DFT results

Compound  Space group  Method  Enthalpy of mixing ΔH_mix from the Pc end members ZrTiO4 and HfTiO4 [meV per atom]
triclinic ordered Hf0.25Zr0.25Ti0.5O2  P1, #1  PBE+rVV10L  0.319